Computed values

When an ultrathin sheet of BiSbSe2Te [R3m] (1L) is calculated with HSE06@PBE, the IP is 5.8 eV.

We ran r²SCAN on NbWHfTiO8 [Pm] and found that its crystal density is 7.581 g/cm^3, its average nearest-neighbor distance is 1.989 angstrom, its lattice parameter a is 4.805 angstrom, its b-axis lattice constant is 2.994 angstrom, its unit-cell parameter c is 9.608 angstrom and its lattice angle β of the conventional cell is 90.24 deg.

When Zn substituting for Mg in kieserite-type MgH2SeO5 [C2/c] (1 in 4) is calculated with GGA-PBEsol, the lattice parameter a is 6.877 angstrom, the b-axis lattice constant is 8.201 angstrom, the unit-cell parameter c is 7.635 angstrom, the average of the 6 shortest interatomic distances from the doping site is 2.103 angstrom and the volume change per atom is -0.160 %.

We ran rigid-ion Morse (force field) on SnGeSi4O12 [C2] and found that its bulk modulus K is 30 GPa.